Computed values

r2SCAN+rVV10 run on SiH₂I₂ adsorption on chlorinated rutile-phase TiO₂(110) (2.6 Cl_t and 2.6 Cl_br per nm²), coverage 0.87 per nm², intact finished: d_min(I_ads-Ti_surf) = 3.29 angstrom, largest change in I-Si bond length on adsorption = 0.024 angstrom, largest change in Si-H bond length on adsorption = 0.012 angstrom